1. V5Zn2C3 [R-3m]: r²SCAN zinc electric field gradient (V$_{zz}$) -6.13 ×10²¹ V/m², EFG asymmetry parameter η at the Zn site 0.00, size of the Zn NMR quadrupolar coupling C$_Q$ 18.1 MHz, Zn NQR frequency ν$_{NQR}$ (highest line) 5.43 MHz
2. CuRhHf$_2$ [P4/mmm]: r²SCAN hafnium electric field gradient (V$_{zz}$) 8.46 ×10²¹ V/m², EFG asymmetry parameter η at the Hf site 0.80, size of the Hf NMR quadrupolar coupling C$_Q$ 689 MHz, Hf NQR frequency ν$_{NQR}$ (highest line) 138 MHz, rhodium electric field gradient (V$_{zz}$) 3.97 ×10²¹ V/m², EFG asymmetry parameter η at the Rh site 0.00